Computed values

According to LDA, HfSTe (space group C2/m) has an electronic DOS in a window of about ±0.2 eV centered on the Fermi energy of 0.168 states/eV per atom.
At the PBEsol level, AlFe2Sc2 (space group Immm) shows an electronic DOS in a window of about ±0.2 eV centered on the Fermi energy of 0.904 states/eV per atom, a DOS spin polarization near EF of -22.90 %, a shear modulus (VRH average) of 45.14 GPa, a Young's modulus (Voigt–Reuss–Hill average) of 120.0 GPa, a maximum atom-resolved spin moment of 0.593 μB and a Poisson's ratio (Hill) of 0.329.
At the r2SCAN level, CuTiZr2 (space group P4/mmm) shows an electronic DOS in a window of about ±0.2 eV centered on the Fermi energy of 0.753 states/eV per atom, a mean Fermi speed of 2.968 10⁵ m/s, an orientationally averaged unscreened plasma frequency of 3.409 eV, a Drude ħω_p (ab-plane component) of 3.696 eV, a free-carrier plasma energy in the c direction of 2.748 eV and a direction-averaged ρλ of 16.54 10⁻¹⁶ Ω m².
At the optB88-vdW level, La2Y2PSbBi2 (space group P2/m) (-1.2% isotropic strain within the (100) plane) shows an electronic DOS in a window of about ±0.2 eV centered on the Fermi energy of 0.155 states/eV per atom.
At the r2SCAN level, TiSe (space group P-6m2) shows an electronic DOS in a window of about ±0.2 eV centered on the Fermi energy of 0.197 states/eV per atom and a mean Fermi speed of 2.376 10⁵ m/s.
At the optB86b-vdW level, FePSe (space group Pmn2_1) shows an electronic DOS in a window of about ±0.2 eV centered on the Fermi energy of 0.487 states/eV per atom, a DOS spin polarization near EF of -59.98 % and a maximum atom-resolved spin moment of 0.754 μB.
At the HSEsol+SOC level, CoPtGeSi (space group Pmn2_1) shows an electronic DOS in a window of about ±0.2 eV centered on the Fermi energy of 0.112 states/eV per atom.
According to PBEsol+SOC, AuNi4 (space group R-3m) (8 GPa) has an electronic DOS in a window of about ±0.2 eV centered on the Fermi energy of 1.520 states/eV per atom, a maximum atom-resolved spin moment of 0.644 μB and a largest magnitude of the atomic orbital moment μL of 0.056 μB.
According to AM05, La2Zn (space group P4/mmm) has an electronic DOS in a window of about ±0.2 eV centered on the Fermi energy of 1.181 states/eV per atom.
According to rSCAN, Ba2TaSnO6 (space group P4/mmm) (at 4 GPa) has an electronic DOS in a window of about ±0.2 eV centered on the Fermi energy of 0.154 states/eV per atom.
According to HSE03, Au2VNb (space group P4/mmm) (-0.75% isotropic strain within the (110) plane) has an electronic DOS in a window of about ±0.2 eV centered on the Fermi energy of 0.696 states/eV per atom, a mean Fermi speed of 4.218 10⁵ m/s, an E(ε) − E(0) of -0.323 meV atom⁻¹ and a mean in-plane stress σ∥ (positive = tensile) of -1.017 GPa.
At the optB86b-vdW level, Al3Cu2NiY3 (space group P-62m) shows an electronic DOS in a window of about ±0.2 eV centered on the Fermi energy of 0.798 states/eV per atom.